Calculated properties

purple plague (AuAl2) (Fm-3m), on the lattice of AuGa2 by PBEsol => computed band gap 0.0 eV [measured: unstrained AuAl2 (Fm-3m): band gap = 0 eV (a metal, no gap)]
HAlO2 (Pa-3), +2.4% uniaxial strain along [001], other dimensions held by HSE06@PBE => computed band gap 7.1 eV
InGaTe2 (P-6m2, #187) by PBE+D3(BJ) => volume 32 Å³/atom
Ni4GeSi3 (R3, #146) by PBE => density of states within about 0.2 eV of the Fermi level 0.368 states/eV per atom
MoSeTe (P-3m1, #164), +2% biaxial strain in the (0001) plane by PET-OMAD-S+D3(BJ) (machine-learned potential) => volume 21 Å³/atom
LiBiBr4, sheet, +1% biaxial strain in its plane by HSE06 => electron affinity 4.3 eV
HfSeTe, freestanding sheet, +4.8% biaxial strain in its plane by r2SCAN (remark: doubtful) => ionization potential 5.6 eV
YAl4BN6 (P3m1, #156) by SevenNet-0 (machine-learned potential) => formation energy -1.1 eV/atom
simple cubic antimony by PBE => bulk modulus 57 GPa [measured: Sb (R-3m): bulk modulus = 38.3 GPa (298 K)]
Pb3SSe2 (Immm, #71), -1.2% biaxial strain in the (001) plane by PBE => longest distance from S to its first shell of neighbours 3.041 Å, strain normal to the (001) plane 0.889 %
TaNbN2 (P-6m2) by PBEsol => elastic constant C13 186.2 GPa, elastic constant C33 672.5 GPa, elastic constant C44 219.8 GPa, Poisson's ratio (Hill average) 0.241, longitudinal speed of sound in a polycrystal 7.345 km/s, transverse speed of sound in a polycrystal 4.292 km/s
SrCaGaTaO6 (I-4, #82) by rev-vdW-DF2 => computed band gap 4.3 eV